{"compound": "gaseous Si(OH)2(OEt)⁻", "system": "singlet, anion of: ethoxodihydroxosilicon", "method": "ωB97X-D3(BJ)", "shortest centre–ligand Si–O bond distance [Å]": 1.733, "longest Si–O distance from the central atom to a ligand [Å]": 1.768, "smallest angle between two Si–O bonds at the same Si atom [degrees]": 92, "largest O–Si–O bond angle [degrees]": 101}